| Formula | Space group | Case | Method | Remark | Result | expt. |
|---|---|---|---|---|---|---|
| Cd3ZnS3Se | Pm | - | CAM-B3LYP+SOC | - | volume 24.9 Å³ per atom | - |
| barium indium oxide (Ba3In4O9) | R-3 | - | r2SCAN+rVV10 | doubtful | hole mass (harmonic mean over directions) 1.296 m_e | - |
| epsilon-bismuth oxide | - | +1.5% biaxial strain parallel to (100) | r2SCAN+D3(BJ) | - | calculated smallest direct gap 2.773 eV | unstrained Bi2O3 (β, tetragonal, P-421c): band gap 2.58 eV |
| cadmium tin sulfide (Cd2SnS4) | I-42m | - | DFT-PBEsol | - | bulk modulus 27 GPa | - |